Within DFT (r2SCAN), P on Al's site in L12 Al3Sc (space group Pm-3m) (remark: not checked against measurements) is found to have a defect relaxation volume of -3.0 Å3, a (dE_f/dε_∥)_min over orientations, (001) biaxial strain, tension positive of 6 meV/%, a biaxial strain coefficient of the defect formation energy ((001) plane, tensile positive), highest value over all orientations of 72 meV/%, a strain derivative of the defect formation energy for uniaxial stress along [100] (tensile strain positive), minimum over defect orientations of -25 meV/% and a rate of change of the formation energy with uniaxial-stress tensile strain along [100], highest value over orientations of 30 meV/%. A nitrogen substitutional on oxygen in polar orthorhombic HfO2 (space group Pca21, orthorhombic) (lowest-energy structure taken separately for each charge) was studied in DFT (r2SCAN) (remark: not checked against measurements), where its ΔV_rel (q = +1, EF = EV) equals 4.7 Å3, its relaxation volume for q = +1, EF at the CBM equals 6.5 Å3, its formation energy shift per percent of tensile biaxial (001) strain, q = +1, at EF = EV equals -46 meV/% and its strain coefficient of the formation energy for uniaxial stress along [100], tension positive, charge state q = +1, EF = VBM equals 25 meV/%. Within DFT-PBEsol, a silver substitutional on aluminum in beta-AlNi (remark: not checked against measurements) is found to have a defect relaxation volume of 3.8 Å3, a dE_f/dε for biaxial strain in the (001) plane, tension positive of -29 meV/% and a formation energy change per unit tensile strain under [100] uniaxial stress of -9 meV/%. Within DFT (r2SCAN), a zinc substitutional on silicon in zinc-blende Si0.5Ge0.5 (ordered phase of the alloy, minimum-energy defect configuration at each q) (remark: not checked against measurements) is found to have a relaxation volume in charge state 0 of 2.8 Å3, a strain derivative of the formation energy in charge state 0 under tensile biaxial strain in the (001) plane of -19 meV/%, a strain derivative of the defect formation energy for uniaxial stress along [110] (tensile strain positive), charge state 0, minimum over defect orientations of -35 meV/% and a rate of change of the formation energy with uniaxial-stress tensile strain along [110], q = 0, highest value over orientations of 17 meV/%. Rh on Si's site in diamond cubic Si (space group Fd-3m) (in its lowest form at each charge) was studied in DD-r²SCAN (remark: the spin is unsure), where its ΔV_rel (q = -1, EF = EV) equals -5.4 Å3, its relaxation volume for q = -1, EF at the CBM equals -2.6 Å3, its lowest (most negative or least positive) strain derivative of the formation energy among defect orientations, (001) biaxial tension, charge state -1, Fermi level at the valence band maximum equals -41 meV/%, its maximum dE_f/dε over defect orientations for biaxial tensile strain in the (001) plane, q = -1, EF at the VBM equals 83 meV/%, its strain derivative of the defect formation energy for uniaxial stress along [110] (tensile strain positive), charge state -1, EF at the VBM, minimum over defect orientations equals -111 meV/% and its strain coefficient of the formation energy (tension positive) for uniaxial loading along [110] with free lateral relaxation, most positive over orientations, charge -1, Fermi level at EV equals 73 meV/%. A ruthenium substitutional on zinc in B4 ZnO (lowest-energy structure taken separately for each charge) was studied in HSEsol (remark: not checked against measurements), where its ΔV_rel (q = +1, EF = EV) equals 7.8 Å3, its relaxation volume for q = +1, EF at the CBM equals 10.1 Å3, its formation energy shift per percent of tensile biaxial (001) strain, q = +1, at EF = EV equals -92 meV/% and its strain coefficient of the formation energy for uniaxial stress along [100], tension positive, charge state q = +1, EF = VBM equals -25 meV/%. Au on Ag's site next to a vacancy of Ag in Ag (space group Fm-3m) (in the lowest form on its migration path) was studied in DFT (r2SCAN) (remark: a rival form or path lies close; the same calculation in PBEsol missed its lab check), where its defect relaxation volume equals -5.7 Å3. Within hybrid DFT (HSE06), a gallium-on-arsenic antisite defect in CuAu-I ordered In0.5Ga0.5As (space group P-4m2, tetragonal) (ordered phase of the alloy, minimum-energy defect configuration at each q) (remark: not checked against measurements) is found to have a relaxation volume in charge state 0 of 1.8 Å3, a strain derivative of the formation energy in charge state 0 under tensile biaxial strain in the (001) plane of 82 meV/%, a formation energy change per unit tensile strain under uniaxial stress along [100] (tetragonal axes), lowest value over orientations, q = 0 of -45 meV/% and a max. dE_f/dε over orientations (uniaxial stress ∥ [100], tetragonal cell, tensile ε > 0, q = 0) of 125 meV/%. Hafnium on a lattice site in Ge-I (lowest-energy structure taken separately for each charge) was studied in DFT (r2SCAN), where its relaxation volume in charge state 0 equals 14.9 Å3, its strain derivative of the formation energy in charge state 0 under tensile biaxial strain in the (001) plane equals -87 meV/% and its dE_f/dε (uniaxial stress ∥ [110], tensile ε > 0, q = 0) equals -42 meV/%. A missing aluminum atom in θ-Al2O3 (lowest-energy structure taken separately for each charge) was studied in DD-r²SCAN (remark: not checked against measurements), where its ΔV_rel (q = -2, EF = EV) equals -1.8 Å3 and its relaxation volume for q = -2, EF at the CBM equals -16.3 Å3. Within hybrid DFT (HSE06), copper on a lattice site in cubic C (space group Fd-3m, cubic) (lowest-energy structure taken separately for each charge) is found to have a relaxation volume in charge state 0 of 8.9 Å3, a strain derivative of the formation energy in charge state 0 under tensile biaxial strain in the (001) plane of -458 meV/% and a dE_f/dε (uniaxial stress ∥ [110], tensile ε > 0, q = 0) of -227 meV/%. Within DD-r²SCAN, P on Ga's site in zinc-blende GaP (space group F-43m) (in its lowest form at each charge) (remark: not checked against measurements) is found to have a relaxation volume in charge state 0 of -0.8 Å3, a strain derivative of the formation energy in charge state 0 under tensile biaxial strain in the (001) plane of 5 meV/%, a strain derivative of the defect formation energy for uniaxial stress along [110] (tensile strain positive), charge state 0, minimum over defect orientations of -30 meV/% and a rate of change of the formation energy with uniaxial-stress tensile strain along [110], q = 0, highest value over orientations of 35 meV/%. Within DFT (r2SCAN), interstitial fluorine (F_i) diffusion in tetragonal Ti2N (space group P42/mnm, tetragonal) (at the highest-energy transition state for diffusion along [001], F coordinated by 4 Ti and 4 N) (remark: rough, from a coarse k-mesh) is found to have a defect relaxation volume of 4.7 Å3. Interstitial Al in HfZrO4 (space group Pc) (an ordered alloy, in the lowest form on its migration path) was studied in DFT (r2SCAN) (remark: a rival form or path lies close; not checked against measurements), where its ΔV_rel (q = +3, EF = EV) equals 17.2 Å3 and its relaxation volume for q = +3, EF at the CBM equals 23.5 Å3. Within RPBE, a hydrogen interstitial in hcp Co (space group P63/mmc, hexagonal) (in the lowest-energy configuration along its migration path) (remark: a rival form or path lies close; this method missed its lab check) is found to have a defect relaxation volume of 2.0 Å3. A fluorine interstitial in zircon (ZrSiO4) (in the lowest-energy configuration along its migration path) was studied in hybrid DFT (HSE06) (remark: a rival form or path lies close; not checked against measurements), where its ΔV_rel (q = -1, EF = EV) equals 3.6 Å3 and its relaxation volume for q = -1, EF at the CBM equals -0.8 Å3.